DFT results

* 4H-SiC [P63mc], C on Si's site next to interstitial H, 4H polytype, charge +1, Cs symmetry, local vibrational mode: the 3rd highest of 6: r²SCAN (remark: may lie within the host's longitudinal optical band) proportion of the vibrational mode's kinetic energy localised on the carbon of the defect 0.41, modal kinetic energy fraction (one C at 1.54 Å from the defect C) 0.11, proportion of the vibrational mode's kinetic energy localised on the carbon neighbour with the greater share among the 2 at 1.53 Å from the defect's carbon 0.08, kinetic energy distribution (KED) fraction of the mode for C at 1.53 Å from the defect C (lower-share atom of 2) 0.07, proportion of the vibrational mode's kinetic energy localised on the hydrogen of the defect 0.05, kinetic energy fraction of the mode localized on a C neighbor at 1.09 Å from the defect H 0.04